{"compound": "monoclinic Mg2Sn2P3As", "space_group": "C2", "system": "Ge-on-P substitution (Ge(P)) (site 1 of 2), substitution level 1/12", "method": "DFT (r2SCAN)", "unit-cell parameter a [Å]": 13.13, "b lattice parameter [Å]": 5.969, "c [Å]": 5.958, "average bond length at the dopant site (4 nearest neighbors) [Å]": 2.654, "relative change in volume per atom [%]": 1.011}
{"compound": "monoclinic Co5Al6", "space_group": "C2/m", "system": "Pt-on-Co substitution (Pt(Co)) (14-fold site), substitution level 1/15", "method": "DFT (r2SCAN)", "unit-cell parameter a [Å]": 6.891, "b lattice parameter [Å]": 12.03, "c [Å]": 4.025, "average bond length at the dopant site (14 nearest neighbors) [Å]": 2.656, "relative change in volume per atom [%]": 1.487}
{"compound": "orthorhombic K2AgSb", "space_group": "Cmcm", "system": "Zn-on-Ag substitution (Zn(Ag)), substitution level 1/8", "method": "DFT-LDA", "remark": "doubtful: it includes the strain energy of another functional's geometry", "substitutional energy [eV]": 0.67}
{"compound": "monoclinic ZrMoO5", "space_group": "C2/c", "system": "H-on-O substitution (H(O)) (site 2 of 3), substitution level 1/20", "method": "vdW-DF", "M_tot per cell [Bohr magnetons]": 1, "maximum spin magnetic moment on a single atom [Bohr magnetons]": 0.723}
{"compound": "Mg2ZnO3", "space_group": "Ama2", "system": "neutral Zn vacancy, 24-atom cell, from the pure elements", "method": "DFT (PBEsol)", "remark": "doubtful", "formation energy E_f [eV]": 5.92}
{"compound": "ScCoPtGa", "space_group": "F-43m", "method": "DFT (PBEsol)", "cell volume per atom [Å^3/atom]": 14.4}
{"compound": "tetragonal Sr4SbP2", "space_group": "I-42d", "system": "Ge-on-Sb substitution (Ge(Sb)), substitution level 1/4", "method": "MS1", "density of states N(E) averaged over approximately EF ± 0.4 eV [states/eV per atom]": 0.675}
{"compound": "orthorhombic CaInAlS4", "space_group": "Cmcm", "system": "neutral In on the Al site (In(Al)), 28-atom simulation cell", "method": "DD-RSH-CAM", "calculated maximum bandgap in the neighbourhood of the Fermi energy [eV]": 3.224, "calculated HOMO-LUMO gap [eV]": 3.224}